DFT results

crystal	symmetry	theory	second-order elastic constant C11 [GPa]	second-order elastic constant C12 [GPa]	second-order elastic constant C13 [GPa]	second-order elastic constant C22 [GPa]	second-order elastic constant C23 [GPa]	second-order elastic constant C33 [GPa]
orthorhombic Y2AuSi	Amm2, no. 38	r²SCAN	145	70.6	59.2	134	51.4	162